Within HSE06 hybrid DFT, Au5In (R32) is found to have a volume per atom of 18.1 Å³/atom.